Calculated properties

CeRhAs (Pnma); hybrid DFT (HSE06); net moment: 0.0 μB per atom
uranium diboride (P6/mmm); hybrid DFT (HSE06) (remark: in its own antiferromagnetic order); net moment: 0.0 μB per atom